## orthorhombic KNaTe (space group Pnma, #62)
HSE06+D3 results
calculated bandgap: 3.13 eV